Computed values

V_O in zircon-type VYO4 (at the defect's most favorable μ limit) was studied in r²SCAN with HSE06 band edges (remark: further charges may be stable), where its defect formation energy ΔHD,q (q = +2, EF = EV) equals -4.06 eV, its defect formation energy ΔHD,q (q = +1, EF = EV) equals -1.19 eV and its defect formation energy ΔHD,q (q = 0, EF = EV) equals 2.38 eV.
Li_i in cubic AlLi3N2 (space group Ia-3) was studied in r²SCAN with HSE06 band edges, where its charge-state transition level (1+/0) referenced to the VBM equals 4.08 eV and its charge-state transition level (1+/0) under the CBM equals 0.07 eV.
Within r²SCAN with HSE06 band edges, Si_Ta in hexagonal Ta6Sr3Si4O26 (space group P-62m) (at the defect's most favorable μ limit) (remark: further charges may be stable) is found to have a defect formation energy with EF halfway between the VBM and CBM of 1.26 eV.
Al_Si in monoclinic MgCu2SiSe3S (space group Cm) (at the defect's most favorable μ limit) was studied in r²SCAN with HSE06 band edges, where its defect formation energy ΔHD,q (q = 0, EF = EV) equals 0.98 eV and its defect formation energy ΔHD,q (q = -1, EF = EV) equals 1.12 eV.
An isolated Y impurity in orthorhombic PtSi was studied in r²SCAN (remark: it replaces Si), where its enthalpy of solution at saturation equals 2.38 eV and its solute relaxation volume equals 12.3 Å³ per solute atom.
Within HSE, a Schottky vacancy pair in SrTe (rock-salt) (remark: not checked against measurements) is found to have a ΔEf in the infinite-separation limit with full formal charges of 4.58 eV.
Within r²SCAN+rVV10 with HSE06 band edges, Li_Cd in tetragonal ordered CdTe0.2S0.8 (space group I-4m2) (Wyckoff position 4e (0, 0, 0.41), at the chemical potential limit most favorable to the defect) is found to have a defect formation energy with EF halfway between the VBM and CBM of 0.35 eV.
The (10-10) surface of Zr5Pb3Se (space group P63/mcm) (ending in Pb over Zr) was studied in r²SCAN, where its outward relaxation of surface Pb atoms relative to the slab center equals 0.14 Å.
N_O in monoclinic Ca5B3O9F (space group Cm) (Wyckoff position 4b at (0.43, 0.23, 0.24)) was studied in r²SCAN with HSE06 band edges, where its charge-state transition level (1+/0) referenced to the VBM equals 0.81 eV, its charge-state transition level (1+/0) under the CBM equals 5.23 eV, its charge-state transition level (0/1-) referenced to the VBM equals 2.69 eV and its charge-state transition level (0/1-) under the CBM equals 3.35 eV.
Within r²SCAN with HSE06 band edges, Tb on Nd's site in NdOCl (space group P4/nmm) (in the growth that favours it most) (remark: further charges may be stable) is found to have a defect formation energy ΔHD,q (q = 0, EF = EV) of 0.08 eV.
A (10-2) slab of monoclinic Ta3BiO9 (space group P2_1/m) (outermost layer 2 O, subsurface 2 O and O, from the bulk band edges) was studied in HSE, where its E_vac − E_CBM equals 4.21 eV.
Tb_Hg in cubic Rh2HgSe4 (space group Fd-3m) was studied in HSE (remark: further charges may be stable; 4f levels left out), where its charge-state transition level (1+/0) referenced to the VBM equals 0.94 eV and its charge-state transition level (1+/0) under the CBM equals 0.01 eV.